Computed values

1. rhombohedral Zr4SnS8 in R-3m, no. 166, neutral Zr self-interstitial, 26-atom cell, from the pure elements: PET-OMat-S (machine-learned potential) defect formation energy -0.74 eV
2. Cu2ZnI4 in I-42m, neutral I-on-Cu antisite, 35-atom cell, from the pure elements: DFT-HSE06 (remark: doubtful: it includes the strain energy of another functional's geometry) defect formation energy 1.91 eV
3. tetragonal FeCo2Ga4 in I4/mmm, no. 139, neutral antisite Co on the Fe sublattice, 28-atom cell, from the pure elements: PET-OMat-S (machine-learned potential) defect formation energy -0.25 eV
4. orthorhombic CsNa2P in Pmmn, no. 59, neutral H at an interstitial site, 32-atom cell, from the pure elements: PET-MAD-S 1.6 (machine-learned potential) defect formation energy -0.15 eV
5. orthorhombic BaCu4Se3 in Cmcm, no. 63, neutral Ba vacancy, 32-atom cell, from the pure elements: r2SCAN+D3(BJ)+SOC (remark: doubtful: it includes the strain energy of another functional's geometry) defect formation energy 5.19 eV
6. monoclinic ordered TlBr0.6I0.4 in C2/m, no. 12, neutral Br vacancy (6-fold site), 30-atom cell, from the pure elements: MACE-MPA-0 (machine-learned potential) defect formation energy 1.93 eV
7. CrVO4-type aluminum phosphate, neutral P vacancy, 48-atom cell, from the pure elements: DFT-PBEsol defect formation energy 15.56 eV
8. Y3HfNi8 in R3m, neutral Y vacancy (next to 12 Ni and 4 Y), 36-atom cell, from the pure elements: MACE-MPA-0 (machine-learned potential) defect formation energy -0.21 eV
9. monoclinic In5GaAs2Sb4 in Pm, no. 6, neutral antisite As on the Sb sublattice (site 1 of 4), 24-atom cell, from the pure elements: DFT (LDA) (remark: doubtful: it includes the strain energy of another functional's geometry) defect formation energy -0.03 eV
10. monoclinic Ca5MnSe6 in C2/m, no. 12, neutral Mn self-interstitial, 36-atom cell, from the pure elements: DFT-r2SCAN defect formation energy 2.34 eV
11. cubic Yb4Rh7As6 in Im-3m, no. 229, neutral As vacancy, 34-atom cell, from the pure elements: PET-OMat-S (machine-learned potential) defect formation energy 1.71 eV
12. triclinic Cs2SbSnH in P-1, no. 2, neutral Sb self-interstitial, 30-atom cell, from the pure elements: DFT-PBEsol defect formation energy 0.88 eV
13. monoclinic Mg2Y3Au3Zn in Cm, no. 8, neutral antisite Y on the Mg sublattice, 27-atom cell, from the pure elements: DFT-PBEsol (remark: doubtful: it relaxed to a cell whose proportions differ from the given one's by over 8%) defect formation energy 0.45 eV
14. cubic CaYAgAl in F-43m, no. 216, neutral antisite Al on the Ag sublattice, 32-atom cell, from the pure elements: DFT-r2SCAN defect formation energy -0.16 eV
15. monoclinic GaAl7P7As in Cm, no. 8, neutral H at an interstitial site, 32-atom cell, from the pure elements: vdW-DF3-opt1 (remark: doubtful: it includes the strain energy of another functional's geometry) defect formation energy 1.72 eV
16. monoclinic NaBaBO3 in C2/m, no. 12, neutral Na vacancy (site 2 of 2), 48-atom cell, from the pure elements: DFT-HSE06 (remark: doubtful: it includes the strain energy of another functional's geometry) defect formation energy 4.69 eV
17. monoclinic B2PAs in Cm, no. 8, neutral antisite As on the P sublattice, under +1.2% of biaxial strain in the (10-10) plane ({211} on the underlying cubic axes), 36-atom cell, from the pure elements: PET-OMat-S (machine-learned potential) defect formation energy 0.74 eV
18. hexagonal PtNi6Sn in P-6m2, no. 187, neutral Ni vacancy (site 2 of 2), 24-atom cell, from the pure elements: MACE-MPA-0 (machine-learned potential) defect formation energy 0.88 eV
19. monoclinic Ga2Al2P3Sb in C2, no. 5, neutral antisite P on the Al sublattice, 32-atom cell, from the pure elements: DFT-PBEsol defect formation energy 2.41 eV
20. Ga8Se3S5 in P1, neutral Ga vacancy (site 3 of 8), 32-atom cell, from the pure elements: PET-OMat-S (machine-learned potential) (remark: doubtful: it includes the strain energy of another functional's geometry) defect formation energy 2.03 eV
21. rhombohedral KNaPb2Br6 in R3, no. 146, neutral antisite Na on the Pb sublattice (site 1 of 2), 30-atom cell, from the pure elements: DFT-PBEsol defect formation energy 0.10 eV
22. Ca2RhPd3Ge4 in P-4m2, neutral Rh vacancy, 40-atom cell, from the pure elements: PET-MAD-S 1.6 (machine-learned potential) defect formation energy 1.76 eV
23. tetragonal Zr2RuGe2 in P4/mbm, no. 127, neutral Ru vacancy, 30-atom cell, from the pure elements: PET-MAD-S 1.6 (machine-learned potential) defect formation energy 1.70 eV
24. tetragonal Sc3BC3 in P4/mmm, no. 123, neutral B vacancy, 28-atom cell, from the pure elements: DFT-HSE06 (remark: doubtful: it includes the strain energy of another functional's geometry) defect formation energy 2.34 eV
25. hexagonal WSTe in P-6m2, no. 187, neutral H at an interstitial site, 24-atom cell, from the pure elements: DFT (LDA) (remark: doubtful: it includes the strain energy of another functional's geometry) defect formation energy 0.05 eV
26. monoclinic Ga4Al2PAs5 in Pm, no. 6, neutral Cu at an interstitial site, 24-atom cell, from the pure elements: DFT-PBEsol defect formation energy 1.79 eV
27. Ca2MgZn3 in P63/mmc, neutral Zn-on-Ca antisite, 36-atom cell, from the pure elements: SOGGA11 (remark: doubtful: it includes the strain energy of another functional's geometry) defect formation energy 0.23 eV
28. Cr4ZnGaS8 in I-4m2, neutral Cr vacancy, 28-atom cell, from the pure elements: DFT-PBEsol defect formation energy 1.97 eV
29. triclinic Ge10Si5C in P1, no. 1, neutral Ge vacancy (site 5 of 10), 32-atom cell, from the pure elements: PET-OMat-S (machine-learned potential) defect formation energy 2.30 eV
30. tetragonal BaCu2InS4 in I-42m, no. 121, neutral Ba vacancy, 32-atom cell, from the pure elements: r2SCAN+rVV10+SOC (remark: doubtful: it includes the strain energy of another functional's geometry) defect formation energy 7.01 eV
31. hexagonal LaAg3Zn2 in P6/mmm, no. 191, neutral Zn vacancy, 36-atom cell, from the pure elements: DFT-r2SCAN defect formation energy 0.97 eV
32. BaTiNiAs2 in I-4m2, neutral Ni-on-Ti antisite, 25-atom cell, from the pure elements: DFT (LDA) (remark: doubtful: it includes the strain energy of another functional's geometry) defect formation energy 2.17 eV